## ordered TaSe₀.₇₅S₁.₂₅ (Cm), Cm-type order, 58% pairs of dissimilar atoms
rev-vdW-DF2 results
remark: doubtful: it includes the strain energy of another functional's geometry
formation enthalpy: -1.10 eV atom⁻¹

## Zr₄SiCdC₂ (P6̄m2)
PET-MAD-S 1.6 (machine-learned potential) results
C44: 37.25 GPa
polycrystalline Poisson's ratio ν (Hill average): 0.314
aggregate compressional wave velocity V_P: 5.461 km/s
transverse acoustic velocity v_T in polycrystalline form: 2.843 km/s
Θ_D (elastic): 366.1 K

## In₂Au₂Sr (P4/nmm)
DFT-PBEsol results
N(E) within ~0.2 eV of E_F: 0.464 states/eV per atom

## Fe4Ni5 (I4/mmm)
DFT-r2SCAN results
N(E) within ~0.2 eV of E_F: 0.872 states/eV per atom
spin polarisation in the vicinity of the Fermi level: -68.64 %
largest single-site spin moment (m_max): 3.051 μB